DFT results

With phonons alone in r²SCAN, at 300 K, we obtain for ReRh3Be16Al4 intermetallic [P-43m] an electron mean free path λ at 300 K (r2SCAN) of 8.0 nm.
Calculations on copper scandium indium sulfide (CuScInS4) [Imma] with r²SCAN+rVV10 yield a ΔHf of -1.07 eV per atom.
Calculations on the (101) surface of NF3 [P-1] with r²SCAN+rVV10 yield a γ_surf of 0.09 J/m².
With r²SCAN+rVV10, we obtain for Ba4Bi2Cd2O10(O2) [Pm] a ΔHf of -1.90 eV per atom.